Formula & Space group & Case & Functional & Remark & Fermi contact hyperfine coupling of ¹⁹³Ir [MHz] \\
\hline
α-Al2O3 & R-3c & Ir on Al's site, charge -3, spin 1/2, about C1 symmetry, nucleus: Ir with 3 O at 1.98 to 2.25 Å, part of the defect and with the most spin & DD-PBE0 on HSE06 geometries & transition-metal guests' couplings missed their lab check; this charge is never the stable one; much of the isotropic part may be the PAW potential's error; the PAW potential made test molecules' isotropic parts too large; the orbital term is left out, and may be large; the isotropic part lacks core polarization & 255 \\